First-principles data

Hf2VC2 in R-3m
functional: r²SCAN
DOS within ~0.2 eV of E_F: 0.629 states/eV per atom
Drude plasma energy ħω_p averaged over directions: 3.947 eV
free-carrier plasma energy in the ab plane: 4.109 eV
Drude ħω_p (c-axis component): 3.601 eV
directionally averaged resistivity–mean free path product: 11.78 10⁻¹⁶ Ω m²
bulk resistivity × MFP, basal plane: 10.28 10⁻¹⁶ Ω m²

ZnGe in C2/m, no. 12
functional: LDA
DOS within ~0.2 eV of E_F: 0.210 states/eV per atom
average band velocity magnitude at E_F: 9.591 10⁵ m/s
Drude plasma energy ħω_p averaged over directions: 5.843 eV
directionally averaged resistivity–mean free path product: 16.20 10⁻¹⁶ Ω m²

Ti₂GaN in R3̄m, no. 166
functional: r2SCAN+rVV10
DOS within ~0.2 eV of E_F: 0.395 states/eV per atom
average band velocity magnitude at E_F: 3.626 10⁵ m/s

Cu₂GeSTe₂ in Imm2, no. 44, uniaxially strained by +3% along [001]
functional: HSE06
DOS within ~0.2 eV of E_F: 0.120 states/eV per atom
energy relative to the unstrained structure: 2.695 meV/atom
axial stress under uniaxial loading (tensile positive): 1.268 GPa

MgLa₃Y₂ in P4/mmm, no. 123, uniaxially strained by +1.5% along [110]
functional: PBEsol
DOS within ~0.2 eV of E_F: 1.408 states/eV per atom
energy relative to the unstrained structure: 0.517 meV/atom
axial stress under uniaxial loading (tensile positive): 0.398 GPa

GeSiC in Imm2, no. 44
functional: rMS-RPBEl
DOS within ~0.2 eV of E_F: 0.052 states/eV per atom

Au₂Ga₂Sn in P3̄m1, no. 164
functional: LDA
DOS within ~0.2 eV of E_F: 0.399 states/eV per atom

Zr3IrCu2Zn3 in P-62m
functional: r²SCAN
DOS within ~0.2 eV of E_F: 0.700 states/eV per atom